First-principles data

SG4 gives delafossite silver aluminate [No. 166] ([0001], [112̄0] shear strain component = +4.5%) a strain energy of 1.199 meV atom⁻¹ and a shearing stress of 0.779 GPa.